First-principles data

Formula  Functional  Remark  Activation energy for migration of the Mg interstitial or interstitialcy along [001] [eV]
intergranular diffusion of Mg along the Σ5 (310)[001] symmetrical tilt boundary in fcc Rh  r2SCAN  this method missed its lab check; may depend on the cell's width  0.86